Calculated properties

Within r2SCAN+rVV10, PdCu3(110) grown on Na2S5(011) (remark: this method failed a lab check: work of separation) is found to have a work of separation (WoS) of 1.86 J/m2.
MoB2(10-14) grown on α-W(111) was studied in r2SCAN+rVV10, where its work of separation (WoS) equals 4.31 J/m2, its closest atomic contact across the interface equals 2.06 Å and its contact potential V_c equals 0.618 eV.
YF3(101) grown on TeO2(110) was studied in r2SCAN+rVV10, where its work of separation (WoS) equals 0.503 J/m2, its closest atomic contact across the interface equals 2.27 Å and its dipole potential step across the interface equals 0.642 eV.
Within r2SCAN+rVV10, VNi3(112) grown on YAg(111) is found to have a work of separation (WoS) of 3.06 J/m2, a closest atomic contact across the interface of 2.56 Å and a contact potential V_c of 1.67 eV.
SrS(100) grown on La2SiO5(010) was studied in r2SCAN+rVV10, where its work of separation (WoS) equals 0.843 J/m2, its closest atomic contact across the interface equals 2.51 Å and its dipole potential step across the interface equals 0.205 eV.
Within r2SCAN+rVV10, BaCu4S3(010) grown on ε-GaSe(0001) is found to have a work of separation (WoS) of 0.387 J/m2, a closest atomic contact across the interface of 3.42 Å and a dipole potential step across the interface of -1.71 eV.
Within r2SCAN+rVV10, Fm-3m BaO(100) on P-4m2 InGaP2(100) [zincblende (110)] is found to have a work of separation (WoS) of 0.744 J/m2, a closest atomic contact across the interface of 2.15 Å and a dipole potential step across the interface of -2.52 eV.
Within r2SCAN+rVV10, MgO(100) grown on SrTiN2(001) is found to have a work of separation (WoS) of 0.605 J/m2, a closest atomic contact across the interface of 2.47 Å and a dipole potential step across the interface of 0.806 eV.
B2O3(01-11) grown on WS2(0001) was studied in r2SCAN+rVV10, where its work of separation (WoS) equals 0.253 J/m2, its closest atomic contact across the interface equals 2.98 Å and its dipole potential step across the interface equals -0.0675 eV.
Within r2SCAN+rVV10, Sb2S3(101) grown on Si(110), fit 3 is found to have a work of separation (WoS) of 1.39 J/m2, a closest atomic contact across the interface of 2.15 Å and a dipole potential step across the interface of 0.526 eV.
Within r2SCAN+rVV10, rhombohedral Ga2O3(0001) grown on RbNdSe2(0001) is found to have a work of separation (WoS) of 0.332 J/m2, a closest atomic contact across the interface of 2.90 Å and a dipole potential step across the interface of 1.42 eV.
Within r2SCAN+rVV10, PtCoO2(01-12) grown on Ag(110) is found to have a work of separation (WoS) of 1.66 J/m2, a closest atomic contact across the interface of 2.50 Å and a contact potential V_c of 0.808 eV.
Within r2SCAN+rVV10, hexagonal MoTe2(0001) grown on SrO(100) is found to have a work of separation (WoS) of 0.378 J/m2, a closest atomic contact across the interface of 3.52 Å and a dipole potential step across the interface of 0.545 eV.
CuSe2(010) grown on LaCuO3(01-12) was studied in r2SCAN+rVV10, where its work of separation (WoS) equals 1.25 J/m2, its closest atomic contact across the interface equals 1.72 Å and its contact potential V_c equals -1.08 eV.
the Cr(110)/CaWO4(001) interface was studied in r2SCAN+rVV10 (remark: this method failed a lab check: a work of adhesion's change between two substrates), where its interfacial cleavage energy equals 1.54 J/m2, its work of adhesion (capped at twice the metal surface energy) equals 1.54 J/m2 and its wetting angle equals 121 deg.
Na(110) grown on Ta2C(01-11), fit 2 was studied in r2SCAN+rVV10, where its work of separation (WoS) equals 1.15 J/m2, its closest atomic contact across the interface equals 2.59 Å and its contact potential V_c equals -1.62 eV.
Within r2SCAN+rVV10, BaAgP(10-10) grown on BaS(100) is found to have a work of separation (WoS) of 0.664 J/m2, a closest atomic contact across the interface of 2.48 Å and a dipole potential step across the interface of 0.863 eV.
Within r2SCAN+rVV10, Pnma Sr3GeO(100) on Pm-3m BaSnO3(110) is found to have a work of separation (WoS) of 1.98 J/m2, a closest atomic contact across the interface of 2.42 Å and a dipole potential step across the interface of -2.25 eV.
Cr(110) grown on WSe2(0001) was studied in r2SCAN+rVV10 (remark: this method failed a lab check: work of separation), where its work of separation (WoS) equals 1.23 J/m2.
FeP2(010) grown on CuGaSe2(103) was studied in r2SCAN+rVV10, where its work of separation (WoS) equals 1.13 J/m2, its closest atomic contact across the interface equals 2.18 Å and its dipole potential step across the interface equals 0.248 eV.
Fm-3m ScAs(100) on I4/mmm Sr2TiO4(001) was studied in r2SCAN+rVV10 (remark: this method failed a lab check: work of separation), where its work of separation (WoS) equals 1.58 J/m2.
Within r2SCAN+rVV10, hexagonal GaN(11-20) grown on CaNb2O6(100) is found to have a work of separation (WoS) of 1.08 J/m2, a closest atomic contact across the interface of 2.00 Å and a dipole potential step across the interface of 3.30 eV.
Within r2SCAN+rVV10, SrNiF6(10-10) grown on SnO2(110) is found to have a work of separation (WoS) of 0.666 J/m2, a closest atomic contact across the interface of 2.12 Å and a dipole potential step across the interface of -0.415 eV.
the Cd(0001)/Al-terminated Ti3AlC2(0001) interface was studied in r2SCAN+rVV10, where its interfacial cleavage energy equals 1.51 J/m2, its work of adhesion (capped at twice the metal surface energy) equals 0.919 J/m2, its wetting angle equals 0 deg and its interfacial distance equals 2.48 Å.
CdAs2O6(10-10) grown on Rb2PbCl6(100) was studied in r2SCAN+rVV10, where its work of separation (WoS) equals 0.236 J/m2, its closest atomic contact across the interface equals 2.95 Å and its dipole potential step across the interface equals 1.27 eV.
Ge(100) grown on Al4C3(0001) was studied in r2SCAN+rVV10, where its work of separation (WoS) equals 0.774 J/m2, its closest atomic contact across the interface equals 2.23 Å and its dipole potential step across the interface equals 1.07 eV.
Sc2Te3(001) grown on Ba2BiSbO6(11-20) was studied in r2SCAN+rVV10, where its work of separation (WoS) equals 0.999 J/m2, its closest atomic contact across the interface equals 1.89 Å and its dipole potential step across the interface equals 0.132 eV.
Li(110) grown on Cu15Si4(110) was studied in r2SCAN+rVV10, where its work of separation (WoS) equals 2.19 J/m2, its closest atomic contact across the interface equals 2.41 Å and its contact potential V_c equals -1.07 eV.
Pnma Ca2SiO4(100) on R-3m AgInO2(01-12) was studied in r2SCAN+rVV10, where its work of separation (WoS) equals 1.14 J/m2, its closest atomic contact across the interface equals 2.16 Å and its dipole potential step across the interface equals -1.99 eV.
RbLaO2(0001) grown on ε-GaSe(0001) was studied in r2SCAN+rVV10, where its work of separation (WoS) equals 0.224 J/m2, its closest atomic contact across the interface equals 3.75 Å and its dipole potential step across the interface equals -2.21 eV.
Within r2SCAN+rVV10, V3Sb(100) grown on HoS(100) is found to have a work of separation (WoS) of 1.91 J/m2, a closest atomic contact across the interface of 2.35 Å and a contact potential V_c of 1.13 eV.
Nb3Si2(100) grown on cubic TaN(100) was studied in r2SCAN+rVV10, where its work of separation (WoS) equals 3.20 J/m2, its closest atomic contact across the interface equals 2.16 Å and its contact potential V_c equals 0.266 eV.